crystal  symmetry  case  theory  remark  result  experiment
L12 FePt3  -  biaxial ε_∥ = +1.6%, (001) plane  DFT-PBEsol  not the ground state  mass density 18.33 g/cm³; mean nearest-neighbour (NN) spacing 2.723 Å; minimum first-shell coordination distance d_min of Fe 2.723 Å; maximum first-shell bond length around iron 2.770 Å; lattice strain perpendicular to the (001) planes -1.881 %  unstrained FePt3 (isoferroplatinum, Pm-3m): density = 18.41 g/cm³ (calculated from X-ray cell)
As5GaSe6Te3  P3m1  -  HSE06+D3  -  mass density 5.962 g/cm³; mean nearest-neighbour (NN) spacing 2.664 Å; cell parameter a 3.835 Å; length of lattice vector c 28.45 Å; average of the 3 shortest interatomic distances from the Ga site 2.515 Å  -
CaPt2SnZn  P4/nmm  -  DFT-r2SCAN  -  mass density 10.07 g/cm³; mean nearest-neighbour (NN) spacing 2.716 Å; cell parameter a 4.227 Å; length of lattice vector c 11.34 Å; average of the 5 shortest interatomic distances from the Sn site 2.643 Å  -
WOBrCl3  P1  -  r²SCAN+rVV10  -  mass density 4.474 g/cm³; mean nearest-neighbour (NN) spacing 2.141 Å; cell parameter a 6.331 Å; lattice parameter b 6.442 Å; length of lattice vector c 7.753 Å; mean radius of the first coordination shell around the tungsten site 1.753 Å  -